{"compound": "titanium aluminide", "space_group": "P4/mmm, no. 123", "system": "free-standing [110] NW (diameter 0.47 nm), indices of the four-atom cell, 3 atoms per repeat, as Al2Ti, in a competing spin state with moments of up to 1.52 μB that sum to 1.54 μB", "method": "r2SCAN", "remark": "the relaxation wasn't fully converged; magnetic here, unlike the bulk, perhaps spuriously", "energy per 3-atom cell above the magnetic state with local moments of up to 1.41 μB totaling 1.45 μB [eV]": 0.010}